{"formula": "MoCrSb4", "sg": "Cm", "case": "-1.2% (001) biaxial strain", "xc": "PBEsol+DMFT", "maximum dynamically screened moment of a d shell in the paramagnetic state [μ_B]": 2.272, "largest instantaneous d-shell moment m_inst [μ_B]": 2.916}